GGA-PBEsol gives HgCaBaP2 (#1) (P1 order with 50% unlike pairs) a relative energy E$_{rel}$ (reference: Cmc21 ordering) of 90.22 meV/atom.